Calculated properties

Crystal	Space group	Method	Theoretical energy band gap [eV]
PtTaNbTe₆	Cm	HSE	0.00